First-principles data

Q: What does transition-state theory on rev-vdW-DF2//r²SCAN+rVV10 give for the reaction Si2H6(g) → Si2H5* + H* (dissociative adsorption) at the two atoms of one dimer (bare Si and bare Si) on otherwise Br-covered Si(001)-2×1 (2.36 nm² cell) (remark: r2SCAN+rVV10 missed its lab check on barriers)?
A: The base-10 logarithm of the per-site rate (s⁻¹, per free site) of barrier crossing from the gas at 1 Torr and 400 °C is 3.4, the base-10 logarithm of the per-site rate (s⁻¹, per free site) of barrier crossing from the gas at 1 Torr and 600 °C is 3.0, the base-10 logarithm of the per-site rate (s⁻¹, per free site) of barrier crossing from the gas at 1 Torr and 800 °C is 2.8, the base-10 logarithm of the per-site rate (s⁻¹, per free site) of barrier crossing from the gas at 1 Torr and 1000 °C is 2.6, the base-10 logarithm of the rate constant (s⁻¹) at 400 °C, with the adsorbed state as the initial state is 10.8 and the base-10 logarithm of the rate constant (s⁻¹) at 600 °C, with the adsorbed state as the initial state is 11.2.

Task: estimate the rev-vdW-DF2 result for the reaction TaCl5(g) + 3/2 [AlCl3]2(g) + 7 H2(g) → Al3Ta(s) + 14 HCl(g) (remark: this method missed its lab check, putting depositions too far uphill).
Answer: reaction energy from total electronic energies 13.60 eV, Δ_rG at 200 °C, p_i = 1 bar for every gas 10.43 eV, Δ_rG at 300 °C, p_i = 1 bar for every gas 9.77 eV and Δ_rG at 400 °C, p_i = 1 bar for every gas 9.13 eV

Task: estimate the r²SCAN+rVV10 result for wurtzite AlN doped with 33.3% Y on the cation sites (film orientation (0001), -1% biaxial strain, Al32Y16N48 simulation cell, one quasi-random structure) (remark: this method missed its lab check).
Answer: ion-clamped dielectric constant perpendicular to c 5.18 and electronic contribution-only relative permittivity ε_∞,33, 3 ∥ c 5.25

Task: estimate the optB88-vdW//r²SCAN+rVV10 result for the reaction MoO2Cl2 → MoO2Cl* + Cl* at a full inhibitor layer of ethanol (bound by EtOH → C2H5O* + ½ H2; 5.7 per nm²) on clean (0001) surface of ruthenium (1.57 nm² surface unit cell) (remark: not checked against measurements; the inhibitors move aside, over an unknown barrier; the top may be a constrained point on the way into the layer).
Answer: transition-state energy relative to the separated reactants -0.10 eV